Computed values

TiTa2AlC2 (No. 194) was studied in r2SCAN, where its magnetic moment equals 0.0 μB/atom.